Computed values

## ZrTa2Ir2Ga2 [R-3m, no. 166], (10-11)-oriented surface, 3.7 Å thick
HSE results
remark: doubtful: it includes the strain energy of another functional's geometry
surface energy: 2.31 J/m²

## Pt3Zn2 [P4/mmm, no. 123], (110)-oriented surface, 6.0 Å thick
BEEF-vdW results
remark: doubtful: it includes the strain energy of another functional's geometry
surface energy: 1.53 J/m²

## Sc4SbTe3 [I4/mmm], (100) surface, 14.5 Å film
HSE results
remark: doubtful: it includes the strain energy of another functional's geometry
surface energy: 0.35 J/m²

## ScZrRuGa [P4mm], (110) surface, 6.9 Å film
r2SCAN+SOC results
surface energy: 1.77 J/m²

## Mo2CrRuN4 [P-3m1, no. 164], (10-10)-oriented surface, 4.9 Å thick
HSE results
remark: doubtful: it includes the strain energy of another functional's geometry
surface energy: 1.48 J/m²

## PtPd8As2 [C2/m, no. 12], (110)-oriented surface, 11.5 Å thick
r²SCAN results
surface energy: 1.39 J/m²

## Ti2RuCoSi2 [Pmn21, no. 31], (100)-oriented surface, 7.6 Å thick
GGA-PBEsol results
surface energy: 2.72 J/m²

## InAl4As3Sb2 [C2, no. 5], (100)-oriented surface, 9.4 Å thick
HSE results
surface energy: 1.15 J/m²

## Au3CuIn2Sn6 [P-3m1, no. 164], (10-10)-oriented surface, 7.6 Å thick
rev-vdW-DF2 results
remark: doubtful: it includes the strain energy of another functional's geometry
surface energy: 0.54 J/m²

## Mg4RhNi [P4/mmm, no. 123], (110)-oriented surface, 11.0 Å thick
HSEsol results
remark: doubtful: it includes the strain energy of another functional's geometry
surface energy: 1.35 J/m²

## Nb5In [P4/mmm, no. 123], (110)-oriented surface, 9.6 Å thick
HISS results
remark: doubtful: it includes the strain energy of another functional's geometry
surface energy: 2.28 J/m²

## PdNiAu2Sn6 [P21/c, no. 14], (010)-oriented surface, 9.6 Å thick
HSE results
remark: doubtful: it includes the strain energy of another functional's geometry
surface energy: 0.67 J/m²